## hexagonal SiC (4H, P6₃mc) with 3.0×10²¹ Mn atoms/cm³ occupying 6.25% of the C positions, periodic array of neutral dopants, site beside 4 Si (hexagonal), at the undoped r2SCAN lattice, site symmetry m, no spin-orbit coupling
r²SCAN results
remark: not checked against measurements; another form is close in energy, and other methods may prefer it
calculated mean energy of the third-lowest minority-spin impurity band in the gap (above the valence band edge): 1.11 eV
calculated bottom of the third-lowest minority-spin impurity band in the gap (above the valence band edge): 0.83 eV
calculated top of the third-lowest minority-spin impurity band in the gap (above the valence band edge): 1.34 eV
filling of the third-lowest minority-spin impurity band in the gap: 100 %
share on Mn of the third-lowest minority-spin impurity band in the gap: 64 %
share on Mn's neighbors of the third-lowest minority-spin impurity band in the gap: 16 %